DFT results

Q: What does r²SCAN give for Nb2HfScC4 in No. 160?
A: The shear modulus is 189 GPa and the Young's modulus E is 454 GPa.

Task: estimate the r²SCAN result for Nd3SbTe2 in Immm.
Answer: shear modulus 30 GPa and Young's modulus E 77 GPa

Q: What does r2SCAN+rVV10 give for GaCsSe2-mC16?
A: The shear modulus is 8 GPa and the Young's modulus E is 20 GPa.

Task: estimate the r2SCAN+rVV10 result for ThAl4Si2 in Cmmm.
Answer: shear modulus 40 GPa and Young's modulus E 107 GPa